Simulation summary

[PET-MAD, on structures that it relaxed and DFT didn't] Sc5Ge2 [C2/c], (111) surface (remark: on (111), next to Sc): dissociation barrier of adsorbed NH3 (MLIP, on MLIP-relaxed structures) = 0.61 eV, transition-state energy ETS for dissociative adsorption of NH3 (ML force field for both relaxation and energies) = -0.606 eV, co-adsorption energy of neighbouring NH3 fragments from a machine-learning interatomic potential at its own optimised geometries = -3.27 eV
[r2SCAN+rVV10] Er2TeSe2 [Immm]: ΔEf = -1.98 eV per atom
[DFT-r2SCAN] Sm2Fe15Co2 [Cm]: bulk elastic modulus = 136 GPa
[r2SCAN+rVV10] full-Heusler Ni2TiSn: elongation of the Wulff shape = 1, flatness of the Wulff polyhedron = 1, Wulff-averaged surface energy = 1.94 J m⁻², E_form (5 nm NP) = -0.246 eV per atom, Wulff shape sphericity Ψ = 0.96
[DFT-r2SCAN] KNdW2O8 (potassium neodymium tungstate) [C2/m] (remark: 4f levels left out): computed E_gap = 4.09 eV
[r2SCAN+rVV10] CuTeSeCl(001) slab [P21/c]: specific surface energy = 0.19 J m⁻²
[r2SCAN+rVV10] Sc3Hf2Sb3 [P63/mcm]: total magnetic moment per atom = 0.00 μ_B/atom
[DFT-r2SCAN] AgAlSnSe4 [I-4]: average volume per atom = 27.4 Å³ per atom
[DFT-r2SCAN] Ca2Ga3 [Fdd2], interstitial S: relaxation volume Ω_rel of an interstitial sulfur atom = 29.4 Å³, change in total magnetization of the cell upon insertion of one S atom = 0.00 Bohr magnetons
[DFT-r2SCAN] U3Co2Si7(151) slab [Cmmm]: specific surface energy = 1.43 J m⁻²
[DFT-r2SCAN] Hf8C3N5 [I4/mmm]: modulus of rigidity (G) = 196 GPa, Young's modulus of elasticity = 474 GPa
[r2SCAN+U] Ca3Ni2O7 [Cmc21]: average volume per atom = 10.9 Å³ per atom
[DFT-r2SCAN] Li2GeTeO6 [R3]: average volume per atom = 10.4 Å³ per atom
[DFT-r2SCAN] ordered Ba0.2Sr0.4Ca0.4F2 [R-3m]: modulus of rigidity (G) = 32 GPa, Young's modulus of elasticity = 85 GPa
[DFT-r2SCAN] AgPdF4 [C2/m]: modulus of rigidity (G) = 12 GPa, Young's modulus of elasticity = 33 GPa
[r2SCAN+rVV10] Ca2LaIr(041) slab [Cmcm]: specific surface energy = 0.66 J m⁻²